We ran DFT (r2SCAN) on AgAuPd (No. 44) and found that its rigidity modulus is 40 GPa and its elastic modulus (E) is 110 GPa.
We ran r²SCAN+rVV10 on beta-GeTa₃ and found that its rigidity modulus is 85 GPa and its elastic modulus (E) is 226 GPa.
We ran DFT (r2SCAN) on BiGaO4 (Cmmm) and found that its rigidity modulus is 82 GPa and its elastic modulus (E) is 215 GPa.
We ran r²SCAN+rVV10 on Y8MgCd3Se16 (P-4m2) and found that its rigidity modulus is 19 GPa and its elastic modulus (E) is 52 GPa.